crystal  symmetry  method  remark  result
Hf1 S5 Sc2  Cmcm, No. 63  r2SCAN + spin-orbit coupling  -  S_a (undoped, 900 K) -606 μV K⁻¹; intrinsic Seebeck coefficient along the b axis at 900 K 136 μV K⁻¹; intrinsic c-axis thermopower at 900 K 932 μV K⁻¹
stannite Cu₂HgGeS₄  I-42m, No. 121  HSE06 + spin-orbit coupling  -  Seebeck coefficient α at 600 K without doping -588 μV K⁻¹; Seebeck coefficient α at 900 K without doping -376 μV K⁻¹
Ag5PTe2S4  Amm2  r2SCAN + spin-orbit coupling  The undoped crystal's own electrons and holes change the coefficient by 10 μV/K or more up to 10²⁰ per cm³ at 300 K, up to 10²¹ at 600 K and up to 10²¹ at 900 K, and the second set's often at heavier doping and lower temperature too. Those values, of which some even have their sign reversed, hang on the overlap, and on giving electrons and holes the same relaxation time. r2SCAN can close a real gap. HSE06 gives these bands a gap of 0.16 eV  intrinsic c-axis thermopower at room temperature -145 μV K⁻¹; intrinsic c-axis thermopower at 600 K -104 μV K⁻¹; intrinsic c-axis thermopower at 900 K -71 μV K⁻¹
BiSb7Te12  C2/m  r2SCAN + spin-orbit coupling  The undoped crystal's own electrons and holes change the coefficient by 10 μV/K or more up to 10¹⁸ per cm³ at 300 K, up to 10¹⁹ at 600 K and up to 10²⁰ at 900 K, and the second set's often at heavier doping and lower temperature too. Those values hang on the gap, and on giving electrons and holes the same relaxation time. r2SCAN usually makes a gap too narrow. In the DFT code and without spin-orbit coupling, HSE06 gives these bands a gap of 0.48 eV  undoped Seebeck coefficient along the best-conducting direction at room temperature 24 μV K⁻¹; undoped Seebeck coefficient along the best-conducting direction at 600 K 22 μV K⁻¹; undoped Seebeck coefficient along the best-conducting direction at 900 K 22 μV K⁻¹; Seebeck coeff. (intrinsic, 2nd most conductive direction, 300 K) 19 μV K⁻¹; Seebeck coeff. (intrinsic, 2nd most conductive direction, 600 K) 22 μV K⁻¹; Seebeck coeff. (intrinsic, 2nd most conductive direction, 900 K) 23 μV K⁻¹
O2 Se1 Sr2 Te1 Zn2  P3m1, No. 156  r2SCAN + spin-orbit coupling  -  S_a (undoped, 600 K) -177 μV K⁻¹; S_a (undoped, 900 K) -170 μV K⁻¹; intrinsic c-axis thermopower at 600 K -1142 μV K⁻¹; intrinsic c-axis thermopower at 900 K -794 μV K⁻¹
Al1 B14 Li1  Imma, No. 74  HSE06 + spin-orbit coupling  -  Seebeck coefficient α at 900 K without doping -463 μV K⁻¹
Hg2 Mg1 Te3  Cc, No. 9  HSE06 + spin-orbit coupling  -  Seebeck coefficient α at 600 K without doping -463 μV K⁻¹; Seebeck coefficient α at 900 K without doping -303 μV K⁻¹
Co1 Cu1 S4 Zr1  Imma, No. 74  r2SCAN + spin-orbit coupling  The undoped crystal's own electrons and holes change the coefficient by 10 μV/K or more up to 10¹⁸ per cm³ at 300 K, up to 10²⁰ at 600 K and up to 10²⁰ at 900 K, and the second set's often at heavier doping and lower temperature too. Those values, of which some even have their sign reversed, hang on the gap, and on giving electrons and holes the same relaxation time. r2SCAN usually makes a gap too narrow  Seebeck coefficient α at room temperature without doping -54 μV K⁻¹; Seebeck coefficient α at 600 K without doping -38 μV K⁻¹; Seebeck coefficient α at 900 K without doping -36 μV K⁻¹
ZnGa2Te3Se  P1  HSE06 + spin-orbit coupling  -  undoped Seebeck coefficient along the best-conducting direction at 900 K -352 μV K⁻¹; Seebeck coeff. (intrinsic, 2nd most conductive direction, 900 K) -310 μV K⁻¹; intrinsic S at T = 900 K along the principal axis with the smallest σ -490 μV K⁻¹
triclinic RhBi₂  -  r2SCAN + spin-orbit coupling  The undoped crystal's own electrons and holes change the coefficient by 10 μV/K or more up to 10²¹ per cm³ at 300 K, up to 10²¹ at 600 K and up to 10²¹ at 900 K, and the second set's often at heavier doping and lower temperature too. Those values hang on the overlap, and on giving electrons and holes the same relaxation time. HSE06 gives these bands no gap  Seebeck coefficient α at room temperature without doping 4 μV K⁻¹; Seebeck coefficient α at 600 K without doping 4 μV K⁻¹; Seebeck coefficient α at 900 K without doping 4 μV K⁻¹
Bi2 Mo1 O6  Cmce, No. 64  r2SCAN + spin-orbit coupling  The undoped crystal's own electrons and holes change the coefficient by 10 μV/K or more up to 10¹⁹ per cm³ at 600 K and up to 10²⁰ at 900 K, and the second set's often at heavier doping and lower temperature too. Those values, of which some even have their sign reversed, hang on the gap, and on giving electrons and holes the same relaxation time. r2SCAN usually makes a gap too narrow. HSE06 gives these bands a gap of 1.02 eV  Seebeck coefficient α at room temperature without doping -558 μV K⁻¹; Seebeck coefficient α at 600 K without doping -298 μV K⁻¹; Seebeck coefficient α at 900 K without doping -205 μV K⁻¹
K2 Pd1 Se2  Immm, No. 71  HSE06 + spin-orbit coupling  -  S_a (undoped, 900 K) -585 μV K⁻¹; intrinsic Seebeck coefficient along the b axis at 900 K 21 μV K⁻¹; intrinsic c-axis thermopower at 900 K 259 μV K⁻¹